{"formula": "WSi2/CdZnTe2(001) contact", "xc": "r2SCAN", "interface energy [J m⁻²]": 2.15}